Computed values

| Compound | Space group | Theory | Electron band mass [m₀] |
|---|---|---|---|
| NaWCl6 | C2/c | r2SCAN+U+rVV10 | 2.50 |
| CaF₁₂Fr₄Mg₃ | No. 166 | r2SCAN | 0.40 |
| F₆HgNiSr | No. 163 | r2SCAN+U | 0.72 |
| CoCs₃N₆O₁₂ | No. 202 | r2SCAN+U | 8.30 |